First-principles data

Compound, Symmetry, Functional, Shear modulus [GPa], Young's modulus [GPa]
YRu2SiC, "Cmcm, #63", r²SCAN, 84, 220
Pd3Ag4, "R-3m, #166", r²SCAN, 45, 121
Y2Mg3In3, "Pmmm, #47", r²SCAN, 38, 92
Ca4MnO5, "C2/m, #12", r²SCAN+U, 76, 190
HfNi2ZnAl4, "I4/mmm, #139", r²SCAN, 87, 215
Ag2GaTe3, Cc, r²SCAN+rVV10, 9, 26
BiNiSe, "P213, #198", r²SCAN+rVV10, 48, 124
LaHfPd6, "P4/mmm, #123", r²SCAN, 64, 167
Y3BiSe2, "P-3m1, #164", r²SCAN, 37, 96
NaGdTiO4, Pbcm, r²SCAN+U, 53, 138
Li5MgIn2, "I4/mmm, #139", r²SCAN, 18, 45
Ni2Ge, Pnma, r²SCAN, 48, 134